Computed values

* a-InGaZnO4 with interstitial O, site relaxing to a peroxide at q = 0, with O–Ga = 1.84 Å and O–In = 2.18 Å on one O, O–Zn = 1.98 and 2.02 Å on the other: HSE06 (remark: a learned potential made the glass; not checked against measurements, and a related check on crystals missed; a single hole may be bound too weakly; one site in one model) defect correlation energy U_eff -0.69 eV
* peroxide center from intrinsic hole trapping (q = +2) in amorphous indium-gallium-zinc oxide with a metal atom ratio of 3:2:1, located within a few Å of an O atom contributing to the VBM, whose bonds were originally 1.89 and 1.95 Å to Zn and 2.00 Å to In: r²SCAN (remark: a learned potential made the glass; not checked against measurements, and a related check on crystals missed; a single hole may be bound too weakly; one site in one model; a lower form of another sort isn't counted; the holes would rather be in the valence band) defect correlation energy U_eff -0.43 eV
* peroxide center from intrinsic hole trapping (q = +2) in amorphous indium-gallium-zinc oxide with a metal atom ratio of 3:1:1, located within a few Å of an O atom contributing to the VBM, whose bonds were originally 1.88 and 1.97 Å to Zn and 2.09 Å to In: HSE06 (relaxed in HSE06) (remark: a learned potential made the glass; not checked against measurements, and a related check on crystals missed; one site in one model) defect correlation energy U_eff -0.37 eV
* N_O in amorphous In-Ga-Zn-O (In:Ga:Zn = 2:1:2), 3-fold O site, pre-defect distances 1.82/1.85 Å to Ga and 1.98 Å to Zn: DD-PBE0 (remark: a learned potential made the glass; not checked against measurements, and a related check on crystals missed; a single hole may be bound too weakly; one site in one model) defect correlation energy U_eff 0.07 eV
* O_i defect in amorphous In-Zn oxide, cation ratio In:Zn = 1:5, site geometry at q = 0: peroxide, O(1)–Zn 2.05 Å, O(1)–In 2.39 Å, O(2)–Zn 2.03, 2.22 Å: HSE06 (relaxed in HSE06) (remark: a learned potential made the glass; not checked against measurements, and a related check on crystals missed; one site in one model) defect correlation energy U_eff -1.06 eV
* a-In-Ga-Zn-O (In:Ga:Zn = 1:3:2) containing an O_i defect, site with a peroxo group for q = 0, binding Ga (1.87 Å) and Zn (2.05 Å) through one O, Zn (2.07 Å) and In (2.14 Å) through the other: r²SCAN (remark: a learned potential made the glass; not checked against measurements, and a related check on crystals missed; a single hole may be bound too weakly; one site in one model; a lower form of another sort isn't counted) defect correlation energy U_eff -0.61 eV
* an O vacancy near the interface of amorphous SiO2 on amorphous InGaZnO4, 4.1 Å into the amorphous SiO2 from interface 1, at a site bonded to 2 Si: HISS (remark: one site in one model; not converged with the cell's size; the same calculation in HSE06 missed its lab check) effective correlation energy U for defect charge q = +1 -0.44 eV
* interstitial H near the Al2SiO5/GaN(0001) interface, 5.1 Å into the GaN from interface 2, the N face, (000-1), of GaN against Al2SiO5, bonded to 1 Ga + 1 N at charge +1, bonded to 3 Ga at charge -1: r²SCAN (remark: one site in one model; the same calculation in HSE06 missed its lab check) effective correlation energy U for defect charge q = 0 -1.59 eV
* peroxide center from intrinsic hole trapping (q = +2) in amorphous indium-gallium-zinc oxide with a metal atom ratio of 1:2:1, on atoms up to a few Å from a valence-band-edge O atom initially bound to Ga at 1.78 Å, Zn at 1.96 Å and In at 2.02 Å: HISS (remark: a learned potential made the glass; not checked against measurements, and a related check on crystals missed; a single hole may be bound too weakly; one site in one model; includes a lasting rearrangement of the glass) defect correlation energy U_eff -0.63 eV
* O_i point defect near the interface of a-Al2O3 on a-InGaZn4O7, within amorphous Al2O3, 5.4 Å off interface 2, attached to 1 O in charge state q = +2, to 4 Al in charge state q = -2: TASK (remark: one site in one model; the defect moves or rebonds away from this site; its depth differs with its charge; the same calculation in HSE06 missed its lab check) effective correlation energy U for defect charge q = 0 0.98 eV
* an interstitial O2 molecule in amorphous In-Ga oxide (In:Ga = 1:1), at a site beside a void where it rests at charge 0 as a triplet O2 molecule, with O bonded to no metal, and O bonded to no metal: HISS (remark: a learned potential made the glass; not checked against measurements, and a related check on crystals missed; one site in one model) defect correlation energy U_eff 0.23 eV
* O_i defect in amorphous In-Zn oxide, cation ratio In:Zn = 2:1, at a site where it rests at charge 0 as a peroxide ion, with O bonded to In at 2.18 Å, In at 2.28 Å, In at 2.38 Å, In at 2.59 Å, and O bonded to In at 2.23 Å, In at 2.33 Å, In at 2.49 Å: r²SCAN (remark: a learned potential made the glass; not checked against measurements, and a related check on crystals missed; a single hole may be bound too weakly; one site in one model; a lower form of another sort isn't counted) defect correlation energy U_eff -0.42 eV